DFT results

| Crystal | Space group | Theory | Result |
|---|---|---|---|
| ordered SnS0.5Se1.25Te0.25 | P3m1 | rVV10 | stiffness matrix element C33 31.43 GPa; stiffness matrix element C44 8.33 GPa; VRH Poisson's ratio 0.309 |
| LaRu | P63/mmc | HSEsol | stiffness matrix element C33 250.3 GPa; stiffness matrix element C44 17.93 GPa; VRH Poisson's ratio 0.374; longitudinal sound velocity vl (polycrystalline) 4.068 km/s; speed of sound (shear waves, polycrystal) 1.825 km/s; elastic Debye temperature θD 210.6 K |
| Ti2GaSb3 | P-4m2 | PBEsol | stiffness matrix element C33 206.9 GPa; stiffness matrix element C44 72.12 GPa; VRH Poisson's ratio 0.201; longitudinal sound velocity vl (polycrystalline) 5.221 km/s; speed of sound (shear waves, polycrystal) 3.194 km/s; elastic Debye temperature θD 388.6 K |
| In4BSb5 | R3m | PBEsol | stiffness matrix element C33 98.73 GPa; stiffness matrix element C44 20.05 GPa; VRH Poisson's ratio 0.311; Vickers hardness (empirical model) 3.090 GPa; longitudinal sound velocity vl (polycrystalline) 3.604 km/s; speed of sound (shear waves, polycrystal) 1.889 km/s |
| TaWCSe2 | P3m1 | HSE06+D3(BJ) | stiffness matrix element C33 123.5 GPa; stiffness matrix element C44 50.00 GPa; VRH Poisson's ratio 0.217 |
| LaCoBN | P4/nmm | r2SCAN | stiffness matrix element C33 279.7 GPa; stiffness matrix element C44 72.08 GPa; VRH Poisson's ratio 0.301; longitudinal sound velocity vl (polycrystalline) 6.193 km/s; speed of sound (shear waves, polycrystal) 3.302 km/s; elastic Debye temperature θD 470.3 K |
| Mg3RhAg2 | P4/mmm | PBEsol | stiffness matrix element C33 95.82 GPa; stiffness matrix element C44 58.24 GPa; ħω_p (directional average) 6.143 eV; in-plane Drude plasma frequency 6.050 eV; free-carrier plasma energy in the c direction 6.325 eV; (ρλ)_avg over directions 12.48 10⁻¹⁶ Ω m² |
| CaCoRuGe2 | I-4m2 | PBEsol | stiffness matrix element C33 164.4 GPa; stiffness matrix element C44 56.57 GPa; VRH Poisson's ratio 0.283; longitudinal sound velocity vl (polycrystalline) 5.246 km/s; speed of sound (shear waves, polycrystal) 2.884 km/s; elastic Debye temperature θD 373.9 K |
| Hf2SiC | P63/mmc | PBEsol | stiffness matrix element C33 310.1 GPa; stiffness matrix element C44 136.6 GPa; VRH Poisson's ratio 0.232; longitudinal sound velocity vl (polycrystalline) 5.459 km/s; speed of sound (shear waves, polycrystal) 3.226 km/s; elastic Debye temperature θD 430.1 K |
| LaSc2Ga2 | I4/mmm | PBEsol | stiffness matrix element C33 127.2 GPa; stiffness matrix element C44 44.80 GPa; ħω_p (directional average) 2.956 eV; in-plane Drude plasma frequency 2.628 eV; free-carrier plasma energy in the c direction 3.522 eV; (ρλ)_avg over directions 20.39 10⁻¹⁶ Ω m² |
| IrCu | P4mm | PBEsol | stiffness matrix element C33 256.9 GPa; stiffness matrix element C44 144.3 GPa; ħω_p (directional average) 5.062 eV; in-plane Drude plasma frequency 5.487 eV; free-carrier plasma energy in the c direction 4.082 eV; (ρλ)_avg over directions 8.847 10⁻¹⁶ Ω m² |
| Si5Sn | I-4m2 | PBEsol | stiffness matrix element C33 133.3 GPa; stiffness matrix element C44 60.81 GPa; VRH Poisson's ratio 0.243; Vickers hardness (empirical model) 7.657 GPa; longitudinal sound velocity vl (polycrystalline) 6.781 km/s; speed of sound (shear waves, polycrystal) 3.953 km/s |